Simulation summary

Task: estimate the r2SCAN meta-GGA result for an O atom (bonded to 1 In, 1 Ga and 1 Zn; 2.87 Å from the defect) at an O vacancy holding one H (charge -1; as H on metal; the missing O was bonded to 2 In and 1 Ga; nearest metals In at 1.9 Å, Ga at 1.9 Å, In at 2.1 Å, Zn at 3.9 Å and Zn at 3.9 Å) in amorphous InGaZnO4 of low density (5.53 g/cm³) (remark: such values missed their lab check; a learned potential made the glass; metals trap two of the electrons, and in HSE06 such forms are almost never as stable as charge +1).
Answer: ¹⁷O C_Q 5.25 MHz and η (EFG) 0.54